DFT results

Within r2SCAN+rVV10, S adsorbed on clean Nb(110), coverage 6.5 nm⁻² (periodic surface cell, 0.92 nm² in area) (remark: from a provisional projection) is found to have a mean ICOHP of the intact back bonds to Nb before the modification (surface Nb bonded to 2 S of the added atoms) of -2.13 eV and a mean ICOHP of the intact back bonds to Nb after the modification (surface Nb bonded to 2 S of the added atoms) of -1.80 eV.